DFT results

HSE06 run on hexagonal AgGdMg in P-62m (remark: not the ground state; doubtful: it includes the strain energy of another functional's geometry) finished: formation energy per atom = -0.23 eV per atom
r²SCAN+rVV10 run on tetragonal GeNi in P4/nmm, Cu_Ni, 1 of 16 replaced (remark: doubtful: it includes the strain energy of another functional's geometry) finished: ΔE_sub = 1.02 eV
PBEsol+DMFT run on tetragonal Al2CoTa in P4/mmm, (110)-oriented surface, 6.0 Å thick film finished: calculated band gap = 0.00 eV
r²SCAN run on tetragonal AuSb4Sn5 in I4/mmm finished: unit-cell edge length a = 4.286 Å, cell length c = 30.16 Å